{"formula": "corundum-type Ti2O3", "case": "Si incorporated on the O sublattice (SiO), substituted fraction x = 1/24", "xc": "DFT (PBEsol)", "remark": "doubtful: the average over energy may be far from the value at the Fermi level itself, and can even change the other way", "density of states within about 0.4 eV of the Fermi level [states/eV per atom]": 0.525}
{"formula": "TaMo3S4Te4", "sg": "Pm, monoclinic", "case": "neutral Mo-on-Te antisite (MoTe) (site 2 of 4), 24-atom host supercell, chemical potentials taken from the elemental phases", "xc": "OFR2", "remark": "doubtful: it includes the strain energy of another functional's geometry", "formation energy [eV]": 3.57}
{"formula": "YCuOSe", "sg": "P4/nmm, tetragonal", "case": "(100) face, slab thickness = 3.8 Å", "xc": "hybrid DFT (HSE06)", "ionization energy [eV]": 4.72}
{"formula": "SmScGe", "sg": "I4/mmm", "case": "(100) surface, 4.3 Å film", "xc": "DFT (PBEsol)", "net magnetic moment [μB/atom]": 2.16}
{"formula": "ordered Ga0.2Al0.8P0.4Sb0.6", "sg": "Imm2, orthorhombic", "xc": "MACE-MPA-0 (machine-learned potential)", "volume [Å³/atom]": 25.7}
{"formula": "Ca2AuGa intermetallic", "sg": "P4/mmm, tetragonal", "case": "neutral Ca monovacancy (VCa), 32-atom host supercell, chemical potentials taken from the elemental phases", "xc": "DFT (r2SCAN)", "formation energy [eV]": 1.20}
{"formula": "ScSbSe2Te", "sg": "Cm, monoclinic", "case": "freestanding sheet, 2-layer slab", "xc": "r2SCAN+D3(BJ)", "remark": "doubtful: the gap is so narrow that the bands may be inverted", "hole mass (harmonic mean over directions) [m_e]": 0.677}
{"formula": "ordered ZnSe0.4Te0.6", "sg": "Imm2, orthorhombic", "case": "neutral Te-on-Se antisite (TeSe), calculated in a cell of 30 atoms", "xc": "hybrid DFT (HSE06)", "computed widest gap near the Fermi level [eV]": 1.991, "computed gap between filled and empty levels [eV]": 1.991}
{"formula": "NaLi4NBr2", "sg": "R-3m, rhombohedral", "case": "(11-20) face, slab thickness = 3.8 Å", "xc": "MGGAC", "computed smallest direct gap [eV]": 1.986}
{"formula": "L21 TiCo2Al", "case": "Ta incorporated on the Co sublattice (TaCo), x_Ta = 25%", "xc": "HSEsol", "density of states within about 0.4 eV of the Fermi level [states/eV per atom]": 0.448, "spin polarisation near the Fermi level [%]": 2.52, "net spin moment of the cell [μB]": 4.416, "largest spin moment on one atom [μB]": 2.061}
{"formula": "FeIrGa intermetallic", "sg": "P-62m, hexagonal", "case": "neutral Ir-on-Ga antisite (IrGa), 27-atom host supercell, chemical potentials taken from the elemental phases", "xc": "hybrid DFT (HSE06)", "remark": "doubtful: it includes the strain energy of another functional's geometry", "formation energy [eV]": 1.10}
{"formula": "MgAu5Ag2 intermetallic", "sg": "C2/m, monoclinic", "case": "neutral Mg monovacancy (VMg), 32-atom host supercell, chemical potentials taken from the elemental phases", "xc": "DFT (r2SCAN)", "remark": "doubtful", "formation energy [eV]": 1.88}
{"formula": "RbBi2 intermetallic", "sg": "Fd-3m, cubic", "case": "Pb incorporated on the Bi sublattice (PbBi), substituted fraction x = 1/16", "xc": "r2SCAN+rVV10", "remark": "doubtful: the k-mesh, or the interpolation on it, may be too coarse", "density of states within about 0.4 eV of the Fermi level [states/eV per atom]": 0.294}
{"formula": "L21 MnCu2Al", "xc": "DFT (r2SCAN)", "lattice constant a [Å]": 5.906, "measured": "a = 5.95 Å (L21, 298 K)"}
{"formula": "uranium iridium carbide (U2IrC2)", "sg": "I4/mmm, tetragonal", "case": "neutral H at an interstitial site (H_i), 25-atom host supercell, chemical potentials taken from the elemental phases", "xc": "optB86b-vdW", "remark": "doubtful: it includes the strain energy of another functional's geometry", "formation energy [eV]": -0.06}
{"formula": "Pt5Zn4Ga intermetallic", "sg": "P4/mmm, tetragonal", "xc": "rev-vdW-DF2", "remark": "doubtful: it includes the strain energy of another functional's geometry", "formation energy [eV/atom]": -0.53}
{"formula": "Sr4Mg3Al intermetallic", "sg": "P4/mmm, tetragonal", "xc": "DFT (r2SCAN)", "lattice constant a [Å]": 4.099, "lattice constant c [Å]": 16.79, "density [g/cm³]": 2.650, "mean distance to the nearest neighbour [Å]": 3.555, "shortest distance between two atoms [Å]": 3.454}
{"formula": "CoAl5 intermetallic", "sg": "P-3m1, trigonal", "case": "(10-10) face, slab thickness = 4.9 Å", "xc": "DFT (r2SCAN)", "surface energy [J/m2]": 1.17}
{"formula": "palladium germanide (Pd3Ge)", "sg": "I4/mcm, tetragonal", "case": "Cu incorporated on the Pd sublattice (CuPd) (13-fold site), substituted fraction x = 1/24", "xc": "PET-OMat-S (machine-learned potential)", "substitution energy [eV]": 0.48}
{"formula": "CaMg2Rh intermetallic", "sg": "Pnma, orthorhombic", "case": "(010) face, slab thickness = 3.9 Å", "xc": "DFT (PBEsol)", "density of states within about 0.2 eV of the Fermi level [states/eV per atom]": 0.452}
{"formula": "Ti3Ir2NiInAl2", "sg": "Amm2, orthorhombic", "case": "(010) face, slab thickness = 6.2 Å", "xc": "hybrid DFT (HSE06)", "work function [eV]": 4.41}
{"formula": "B2 ScAg", "case": "(110) face, slab thickness = 7.2 Å", "xc": "DFT (PBEsol)", "surface energy [J/m2]": 1.29}
{"formula": "YLuZr2Co2Ni2Al2", "sg": "Pmm2, orthorhombic", "xc": "MACE-MPA-0 (machine-learned potential)", "transverse speed of sound in a polycrystal [km/s]": 2.240, "elastic Debye temperature [K]": 290.7}
{"formula": "ordered Cs0.5K0.5S0.5Se0.5", "sg": "P3m1, trigonal", "xc": "TASK", "remark": "doubtful", "hole mass (harmonic mean over directions) [m_e]": 3.192}